DFT results

Calculations on splitting of adsorbed cyclo[CH(SiH2)CHCHCHCH] into adsorbed Cp and adsorbed SiH2 on the Ni/Si-terminated (111) facet of NiSi with optB88-vdW//rev-vdW-DF2 (remark: the same calculation in rev-vdW-DF2 missed its lab check; further bonds break past the saddle) yield an ETS − EIS, with the adsorbed reactant as initial state of 0.34 eV. With RPBE//rev-vdW-DF2, we obtain for CH3OH* dissociation to CH3O* and H* on the Mo(110) surface at a Cp precoverage of 2.3 nm⁻² (supercell area of 1.75 nm²) (remark: the barrier may be too high, as the path starts above the reactants' lowest state; the reactant is unbound in this method, so this means little) an ETS − EIS, with the adsorbed reactant as initial state of 0.44 eV.